DFT results

Q: What does DFT-r2SCAN give for YMgIrPd [F-43m]?
A: The abs. cross section per particle volume (small sphere in water, 400–700 nm) is 28 μm²/μm³ and the abs. cross section per particle volume (small sphere in water, 700–1350 nm) is 3.4 μm²/μm³.

Task: estimate the DFT-HSE06 result for monoclinic Ca<sub>2</sub>CrO<sub>6</sub>Zr [P2<sub>1</sub>/c].
Answer: highest Cr on-site moment magnitude within atom-centered spheres 1.70 μB